GaAg$_3$ (P$\bar{6}$m2) by LDA (remark: doubtful) → ⟨v$_F$⟩ 11.14 10⁵ m/s
Sn$_2$AsS (R$\bar{3}$m) by r2SCAN (remark: doubtful) → ⟨v$_F$⟩ 7.005 10⁵ m/s